Formula; Space group; Method; E_f [eV per atom]; experiment
InBS3; Cc; r²SCAN+rVV10; -0.54; -
spinel Ni2GeO4; -; DFT (r2SCAN); -1.50; -
tetragonal Mo2B; -; DFT (r2SCAN); -0.33; formation enthalpy -106.8 kJ/mol (tetragonal)
Mg4Na; Pbcm; DFT (r2SCAN); 0.01; -
NiZnLa2S5; P2_1; r²SCAN+rVV10; -1.65; -
CoSbO3; P2_1/c; r²SCAN+U+rVV10; -1.42; -
Mn2Zn4Ba2As2Te5; I-4m2; hybrid DFT (HSE06); -0.90; -
Ge2IrO6; P-421m; DFT (r2SCAN); -1.52; -
Mo3GaC2; P-6m2; DFT (r2SCAN); -0.12; -
NbFeB2; Pnma; DFT (r2SCAN); -0.43; -
Bi3Sn2Ag; P2_1/m; r²SCAN+rVV10; 0.06; -
TiCrF8; Cmm2; r²SCAN+U+rVV10; -3.07; -
AlGe2N3; Pmn21; r²SCAN+rVV10; -0.57; -
AlCo4Fe4MnTi3Si3; R3m; DFT (r2SCAN); -0.52; -
ScNiSe; Pnma; r²SCAN+rVV10; -0.91; -
WAu2SiTe5; P-1; r²SCAN+rVV10; 0.02; -